Crystal	Case	Theory	Remark	Result
CoSi(100) slab with one Nb atom substituted at the Co site 0.9 Å below its Co/Si-terminated surface	-	BEEF-vdW on rescaled rev-vdW-DF2 geometries	the same calculation in rev-vdW-DF2 missed its lab check on pure metals; the clean slab may be magnetic	substitution energy of Nb for Co relative to solid Nb and ferromagnetic bulk Co 0.85 eV
Ir_Mo in the outermost atomic layer of Mo(100)	-	r2SCAN+rVV10 on rescaled rev-vdW-DF2 geometries	the same calculation in rev-vdW-DF2 missed its lab check on pure metals	reaction energy ΔE for host + Ir(s) → Ir-substituted host + Mo(s) -0.99 eV; ΔE<sub>seg</sub> (this site minus the equivalent site at 4.6 Å depth) -1.04 eV
Ge atom occupying an Zr site in amorphous Ru<sub>50</sub>Zr<sub>50</sub>	averaged over sites	PBEsol on r2SCAN geometries	not checked against measurements; a learned potential made the glass; only 1 site gave a value	site-substitution energy against elemental bulk Ge and Zr 0.62 eV
one In atom filling a monovacancy 4.4 Å beneath the Ru(10-11) surface	-	rev-vdW-DF2	this method missed its lab check on pure metals	substitution energy E<sub>sub</sub> with InH<sub>3</sub> gas minus 3/2 H<sub>2</sub> as the In reservoir and solid Ru as the Ru reservoir -1.01 eV
Si-terminated (112) slab of tetragonal WSi<sub>2</sub> with Sc substituted at one Si site 2.5 Å below the surface	-	rev-vdW-DF2	this method missed its lab check on pure metals	reaction energy ΔE for host + Sc(s) → Sc-substituted host + Si(s) 0.68 eV; ΔE<sub>seg</sub> (this site minus the equivalent site at 4.4 Å depth) -0.24 eV
Mg atom occupying an Ti site in amorphous Ru<sub>50</sub>Ti<sub>50</sub>	averaged over sites	DFT-r2SCAN	not checked against measurements; a learned potential made the glass; only 1 site gave a value	site-substitution energy against elemental bulk Mg and Ti 1.22 eV
Rh substituting for one Si atom at a depth of 3.3 Å in Ni/Si-terminated NiSi(010)	lattice parameters b < a < c	r2SCAN+rVV10 on rescaled rev-vdW-DF2 geometries	the same calculation in rev-vdW-DF2 missed its lab check on pure metals	reaction energy ΔE for host + Rh(s) → Rh-substituted host + Si(s) 1.06 eV; ΔE<sub>seg</sub> (this site minus the equivalent site at 5.0 Å depth) -0.96 eV
H_Ni in the outermost plane of δ-Ni<sub>2</sub>Si(100) (Ni termination)	b < a < c, H relaxed to the side of the vacancy, includes forming the vacancy	RPBE on rescaled rev-vdW-DF2 geometries	the same calculation in rev-vdW-DF2 missed its lab check on pure metals; the clean slab may be magnetic	ΔE<sub>sub</sub> for H replacing Ni, gas-phase ½ H<sub>2</sub> and ferromagnetic solid Ni references 0.46 eV
Sc substituted for a single top-layer Si atom at the Si/Ti-terminated (131) face of C54-structured TiSi<sub>2</sub>	axes chosen so that a < b < c	rev-vdW-DF2	this method missed its lab check on pure metals	reaction energy ΔE for host + Sc(s) → Sc-substituted host + Si(s) 0.58 eV; ΔE<sub>seg</sub> (this site minus the equivalent site at 4.6 Å depth) -0.39 eV
Ga in place of one N atom in the top plane of the N-terminated ε-TaN(10-11) surface	Ga relaxes off the site	BEEF-vdW on rescaled rev-vdW-DF2 geometries	the same calculation in rev-vdW-DF2 missed its lab check on pure metals; metastable, as the impurity lies lower away from the site	substitutional energy of Ga in place of N, referenced to gaseous GaH<sub>3</sub> minus 3/2 H<sub>2</sub>, with N returned to gaseous NH<sub>3</sub> minus 3/2 H<sub>2</sub> 0.25 eV; ΔE<sub>seg</sub> (this site minus the equivalent site at 4.8 Å depth) -5.37 eV
Nb substituting for one Ru atom at a depth of 2.1 Å in Al/Ru-terminated RuAl(110)	-	rev-vdW-DF2	this method missed its lab check on pure metals	reaction energy ΔE for host + Nb(s) → Nb-substituted host + Ru(s) -0.45 eV; ΔE<sub>seg</sub> (this site minus the equivalent site at 4.2 Å depth) -1.00 eV
one S atom replacing one Si atom 0.4 Å under the Si-terminated (021) face of ZrSi<sub>2</sub>	axis convention c < a < b	r2SCAN+rVV10 on rescaled rev-vdW-DF2 geometries	the same calculation in rev-vdW-DF2 missed its lab check on pure metals	S_Si defect formation energy with chemical potentials from gas-phase H<sub>2</sub>S minus H<sub>2</sub> for S and the elemental solid for Si -1.71 eV; ΔE<sub>seg</sub> (this site minus the equivalent site at 5.3 Å depth) -1.69 eV
Bi atom occupying an Zr site in amorphous Ni<sub>50</sub>Zr<sub>50</sub>	averaged over sites	DFT-r2SCAN	not checked against measurements; a learned potential made the glass; only 2 sites gave a value	site-substitution energy against elemental bulk Bi and Zr 0.24 eV
Sn on Zr's site in amorphous Ni50Zr50	mean over sites	DFT-r2SCAN	not checked against measurements; a learned potential made the glass; only 2 sites gave a value	site-substitution energy against elemental bulk Sn and Zr -0.64 eV
B atom occupying an Ta site in amorphous Ta<sub>75</sub>Si<sub>25</sub>	averaged over sites	DFT-r2SCAN	not checked against measurements; a learned potential made the glass	site-substitution energy against elemental bulk B and Ta 1.02 eV
P substituting for one Ti atom 4.2 Å below the (100) surface of TiN	-	r2SCAN+rVV10 on rescaled rev-vdW-DF2 geometries	the same calculation in rev-vdW-DF2 missed its lab check on pure metals	substitution energy E<sub>sub</sub> with PH<sub>3</sub> gas minus 3/2 H<sub>2</sub> as the P reservoir and solid Ti as the Ti reservoir 6.27 eV
Re on W's site in amorphous Ni55W45	mean over sites	PBEsol on r2SCAN geometries	not checked against measurements; a learned potential made the glass; only 1 site gave a value	site-substitution energy against elemental bulk Re and W -0.02 eV
TiSi(210) slab with one Ag atom substituted at the Si site 3.4 Å below its Si/Ti-terminated surface	lattice constants b < c < a	r2SCAN+rVV10 on rescaled rev-vdW-DF2 geometries	the same calculation in rev-vdW-DF2 missed its lab check on pure metals	reaction energy ΔE for host + Ag(s) → Ag-substituted host + Si(s) 2.73 eV; ΔE<sub>seg</sub> (this site minus the equivalent site at 5.0 Å depth) 0.12 eV
hexagonal MoSi<sub>2</sub>(10-11), Si-terminated, with one Si at 2.7 Å depth replaced by Mg	-	r2SCAN+rVV10 on rescaled rev-vdW-DF2 geometries	the same calculation in rev-vdW-DF2 missed its lab check on pure metals	reaction energy ΔE for host + Mg(s) → Mg-substituted host + Si(s) 1.21 eV; ΔE<sub>seg</sub> (this site minus the equivalent site at 4.5 Å depth) -0.15 eV
Ag in place of one Sc atom in the top plane of the Sc-terminated ScSi(010) surface	axes c < a < b	RPBE on rescaled rev-vdW-DF2 geometries	the same calculation in rev-vdW-DF2 missed its lab check on pure metals	reaction energy ΔE for host + Ag(s) → Ag-substituted host + Sc(s) 1.74 eV; ΔE<sub>seg</sub> (this site minus the equivalent site at 4.8 Å depth) -0.66 eV
Zr in place of one W atom in the top plane of the W(110) surface	-	r2SCAN+rVV10 on rescaled rev-vdW-DF2 geometries	the same calculation in rev-vdW-DF2 missed its lab check on pure metals	reaction energy ΔE for host + Zr(s) → Zr-substituted host + W(s) -1.26 eV; ΔE<sub>seg</sub> (this site minus the equivalent site at 4.4 Å depth) -1.30 eV
one Pd atom filling a monovacancy 2.4 Å beneath the Al(111) surface	-	BEEF-vdW on rescaled rev-vdW-DF2 geometries	the same calculation in rev-vdW-DF2 missed its lab check on pure metals	reaction energy ΔE for host + Pd(s) → Pd-substituted host + Al(s) -1.37 eV; ΔE<sub>seg</sub> (this site minus the equivalent site at 4.7 Å depth) 0.03 eV
La atom occupying an Ta site in amorphous Ta<sub>40</sub>W<sub>35</sub>Si<sub>25</sub>	averaged over sites	PBEsol on r2SCAN geometries	not checked against measurements; a learned potential made the glass; only 2 sites gave a value	site-substitution energy against elemental bulk La and Ta 2.73 eV
one iridium atom replacing a host atom 2.0 Å beneath the (111) face of ferromagnetic nickel	-	r2SCAN+rVV10 on rescaled rev-vdW-DF2 geometries	the same calculation in rev-vdW-DF2 missed its lab check on pure metals	substitution energy of Ir for Ni relative to solid Ir and ferromagnetic bulk Ni 0.16 eV; ΔE<sub>seg</sub> (this site minus the equivalent site at 4.0 Å depth) 0.09 eV
TaSi<sub>2</sub>(10-12) slab with one Ir atom substituted at the Ta site 1.2 Å below its Si-terminated surface	-	RPBE on rescaled rev-vdW-DF2 geometries	the same calculation in rev-vdW-DF2 missed its lab check on pure metals	reaction energy ΔE for host + Ir(s) → Ir-substituted host + Ta(s) 0.01 eV; ΔE<sub>seg</sub> (this site minus the equivalent site at 4.2 Å depth) -1.03 eV
one palladium atom incorporated in MnP-type RhSi at the rhodium lattice site 0.8 Å below the (011) surface terminated by silicon	lattice parameters b < a < c	r2SCAN+rVV10 on rescaled rev-vdW-DF2 geometries	the same calculation in rev-vdW-DF2 missed its lab check on pure metals	reaction energy ΔE for host + Pd(s) → Pd-substituted host + Rh(s) 0.22 eV; ΔE<sub>seg</sub> (this site minus the equivalent site at 3.3 Å depth) -0.23 eV
one B atom replacing one Al atom 2.9 Å under the Al-terminated (100) face of NiAl	-	BEEF-vdW on rescaled rev-vdW-DF2 geometries	the same calculation in rev-vdW-DF2 missed its lab check on pure metals; the clean slab may be magnetic	substitution energy E<sub>sub</sub> with BH<sub>3</sub> gas minus 3/2 H<sub>2</sub> as the B reservoir and solid Al as the Al reservoir 1.24 eV
Zn atom occupying an W site in amorphous W<sub>64</sub>B<sub>20</sub>N<sub>16</sub>	averaged over sites	PBEsol on r2SCAN geometries	not checked against measurements; a learned potential made the glass	site-substitution energy against elemental bulk Zn and W 1.01 eV
Pd_Nb in the outermost atomic layer of Nb(110)	-	rev-vdW-DF2	this method missed its lab check on pure metals	reaction energy ΔE for host + Pd(s) → Pd-substituted host + Nb(s) -1.04 eV; ΔE<sub>seg</sub> (this site minus the equivalent site at 4.6 Å depth) -0.16 eV
Ge atom occupying an Ta site in amorphous Ta<sub>50</sub>C<sub>25</sub>N<sub>25</sub>	averaged over sites	PBEsol on r2SCAN geometries	not checked against measurements; a learned potential made the glass	site-substitution energy against elemental bulk Ge and Ta 2.95 eV
one Nb atom filling a monovacancy 1.9 Å beneath the Pd(100) surface	-	rev-vdW-DF2	this method missed its lab check on pure metals	reaction energy ΔE for host + Nb(s) → Nb-substituted host + Pd(s) -3.08 eV; ΔE<sub>seg</sub> (this site minus the equivalent site at 3.9 Å depth) -0.21 eV
Hf atom occupying an W site in amorphous W<sub>39</sub>Si<sub>23</sub>N<sub>38</sub>	averaged over sites	DFT-r2SCAN	not checked against measurements; a learned potential made the glass	site-substitution energy against elemental bulk Hf and W -1.96 eV